Simulation summary

## hydroxylated α-cristobalite SiO2(101) with 4.9 single silanols per nm², reaction O-H* + V(NMe2)4 → O-V(NMe2)3* + HNMe2 (first ligand exchange), 1.63 nm² slab cell
ωB97M-V//r²SCAN+rVV10 results
remark: r2SCAN+rVV10 missed its lab check on barriers; a lower path may exist
transition-state energy relative to the adsorbed state: 0.13 eV
E_TS − E(separated reactants): -0.79 eV
ΔE‡_rev (adsorbed products): 0.55 eV
E_a,overall incl. desorption (largest energy increase from any state to a later one): 0.28 eV